1. a Si dangling bond (backed by two Si and one O) near the interface of Al2O3 on Si(001), 0.6 Å into the Si from interface 1, the upper (001) face of Si against Al2O3, total charge -1, reaction: Si-H + H in a bond of the channel → bare Si + H2: HISS (remark: one path at one site in one model; the bonds that change differ from those named; the same calculation in HSE06 missed its lab check) energy of the initial state relative to the neutral dangling bond alone, H2 in the gas and an electron at the conduction edge of Si -0.20 eV, energy of the transition state relative to the neutral dangling bond alone, H2 in the gas and an electron at the conduction edge of Si 1.25 eV, energy of the final state relative to the neutral dangling bond alone, H2 in the gas and an electron at the conduction edge of Si 0.03 eV